Calculations on RhLaP [I41md, no. 109] with DFT (PBEsol) yield an Allen–Dynes logarithmic average frequency of 14.2 meV, a λL (clean limit) of 80 nm, a coherence length ξ of the defect-free superconductor of 109 nm, a superconducting gap variation over the Fermi surface of 29 % and a twice the first moment of the Eliashberg function α²F(ω) of 215 meV². Calculations on NbS2ICl [P-1, no. 2] with r2SCAN+rVV10 yield a theoretical density of 4.21 g/cm^3, an E_compound − E_competing phases of 6 meV per atom and a cohesive energy of 4.16 eV atom⁻¹.